Task: estimate the DFT (PBEsol) result for FePt4(10-11) in R-3m (7.1-Å-thick slab).
Answer: density of states within about 0.2 eV of the Fermi energy 1.371 states/eV per atom, electron spin polarization in an energy window around EF -0.37 % and largest atomic spin magnetic moment 3.034 μ_B

Task: estimate the mTASK result for Pd4Au5(010) in Immm (8.5-Å-thick slab).
Answer: density of states within about 0.2 eV of the Fermi energy 0.715 states/eV per atom

Q: What does r2SCAN meta-GGA give for the (001) surface of Mn4GeS8 in F-43m (13.9 Å film)?
A: The density of states within about 0.2 eV of the Fermi energy is 0.405 states/eV per atom, the electron spin polarization in an energy window around EF is 81.01 % and the largest atomic spin magnetic moment is 3.893 μ_B.

Task: estimate the HISS result for GdSi(010) in Pnma (7.7-Å-thick slab).
Answer: density of states within about 0.2 eV of the Fermi energy 0.259 states/eV per atom, electron spin polarization in an energy window around EF 68.35 % and largest atomic spin magnetic moment 7.317 μ_B

Task: estimate the r2SCAN meta-GGA result for Sc2SiSe(010) in Cmcm (10.4-Å-thick slab).
Answer: density of states within about 0.2 eV of the Fermi energy 0.433 states/eV per atom

Task: estimate the HISS result for BaAgSi(100) in Immm (8.9-Å-thick slab) (remark: doubtful).
Answer: density of states within about 0.2 eV of the Fermi energy 0.529 states/eV per atom

Task: estimate the r2SCAN meta-GGA result for ZrSbSe(100) in Immm (5.6-Å-thick slab) (remark: doubtful).
Answer: density of states within about 0.2 eV of the Fermi energy 0.512 states/eV per atom

Q: What does HSE06 hybrid DFT give for PtNi4Cu4(100) in I4/mmm (15.2-Å-thick slab)?
A: The density of states within about 0.2 eV of the Fermi energy is 0.205 states/eV per atom, the electron spin polarization in an energy window around EF is 3.35 % and the largest atomic spin magnetic moment is 1.011 μ_B.

Q: What does DFT-LDA give for the (111) surface of Ca2Rh6B in Fm-3m (18.7 Å film)?
A: The density of states within about 0.2 eV of the Fermi energy is 0.792 states/eV per atom.

Task: estimate the DFT (PBEsol) result for a (101) film of CaCu4Zn2 (about 8 Å thick (on the ordered crystal's own axes)).
Answer: density of states within about 0.2 eV of the Fermi energy 0.431 states/eV per atom

Task: estimate the r2SCAN meta-GGA result for RuIrCu in P4/nmm.
Answer: density of states within about 0.2 eV of the Fermi energy 0.697 states/eV per atom

Task: estimate the DFT-LDA result for ScZrN2(110) in P4/mmm (6.8-Å-thick slab).
Answer: density of states within about 0.2 eV of the Fermi energy 0.212 states/eV per atom

Q: What does optPBE-vdW give for a thin (110)-oriented layer of BaCd (thickness ≈ 9 Å)?
A: The density of states within about 0.2 eV of the Fermi energy is 0.993 states/eV per atom.

Q: What does r2SCAN meta-GGA give for Hf2PtGa2 in C2/m?
A: The density of states within about 0.2 eV of the Fermi energy is 0.636 states/eV per atom.

Task: estimate the r²SCAN+rVV10 result for the (001) surface of V4Rh4Co in I4/mmm (5.5 Å film).
Answer: density of states within about 0.2 eV of the Fermi energy 0.950 states/eV per atom, electron spin polarization in an energy window around EF 19.01 % and largest atomic spin magnetic moment 1.958 μ_B

Task: estimate the TM result for ScCr2Te4(110) in C2/m (11.3-Å-thick slab).
Answer: density of states within about 0.2 eV of the Fermi energy 0.425 states/eV per atom, electron spin polarization in an energy window around EF 98.82 % and largest atomic spin magnetic moment 3.604 μ_B

Q: What does r²SCAN+D3(BJ) give for LaPtInGa2(100) in P4/nmm (4.4-Å-thick slab)?
A: The density of states within about 0.2 eV of the Fermi energy is 0.430 states/eV per atom.

Q: What does r2SCAN meta-GGA give for the (0001) surface of Ti3W4 in R-3m (6.3 Å film)?
A: The density of states within about 0.2 eV of the Fermi energy is 1.307 states/eV per atom.

Task: estimate the HSE12 result for CaYRh4Sn2(11-20) in P-6m2 (11.1-Å-thick slab).
Answer: density of states within about 0.2 eV of the Fermi energy 0.356 states/eV per atom

Task: estimate the HSE06 hybrid DFT result for PdSn4 in P4/nbm.
Answer: density of states within about 0.2 eV of the Fermi energy 0.406 states/eV per atom

Task: estimate the DFT-LDA result for a thin (110)-oriented layer of Ti2TaBi (thickness ≈ 12 Å).
Answer: density of states within about 0.2 eV of the Fermi energy 0.871 states/eV per atom

Q: What does DFT (PBEsol) give for the (10-10) surface of Sc2PdGa3 in P63/mmc (13.7 Å film)?
A: The density of states within about 0.2 eV of the Fermi energy is 0.844 states/eV per atom.

Task: estimate the optB88-vdW result for Ta2Mo3(101) in P4/mmm (12.5-Å-thick slab).
Answer: density of states within about 0.2 eV of the Fermi energy 0.827 states/eV per atom

Task: estimate the HSE06 hybrid DFT result for MgVRu2(110) in P4/mmm (6.3-Å-thick slab) (remark: doubtful).
Answer: density of states within about 0.2 eV of the Fermi energy 0.600 states/eV per atom

Q: What does WC give for ScZrRu2 in Fm-3m?
A: The density of states within about 0.2 eV of the Fermi energy is 0.441 states/eV per atom and the average Fermi velocity is 6.543 10⁵ m/s.

Task: estimate the r2SCAN meta-GGA result for Zr4CoPt in I422.
Answer: density of states within about 0.2 eV of the Fermi energy 1.257 states/eV per atom

Task: estimate the v2-sregTM result for CoPt2Cu(100) in I4/mmm (3.8-Å-thick slab).
Answer: density of states within about 0.2 eV of the Fermi energy 0.977 states/eV per atom, electron spin polarization in an energy window around EF -56.56 % and largest atomic spin magnetic moment 2.166 μ_B

Q: What does HSE06 hybrid DFT give for MgRhZn(001) in I4/mmm (6.8-Å-thick slab) (remark: doubtful)?
A: The density of states within about 0.2 eV of the Fermi energy is 0.128 states/eV per atom.

Task: estimate the DFT (PBEsol) result for Ag2In(001) in Cmcm (9.6-Å-thick slab).
Answer: density of states within about 0.2 eV of the Fermi energy 0.341 states/eV per atom

Q: What does r²SCAN+SOC give for the (10-10) surface of CaCu2Ge in P63/mmc (10.7 Å film) (remark: doubtful)?
A: The density of states within about 0.2 eV of the Fermi energy is 0.451 states/eV per atom.

Q: What does optB88-vdW give for Zr3CuAl3Si2(10-10) in P-62m (11.6-Å-thick slab)?
A: The density of states within about 0.2 eV of the Fermi energy is 0.547 states/eV per atom.

Task: estimate the DFT (PBEsol) result for TiNb2Ru3(10-10) in P-3m1 (3.8-Å-thick slab) (remark: doubtful).
Answer: density of states within about 0.2 eV of the Fermi energy 0.910 states/eV per atom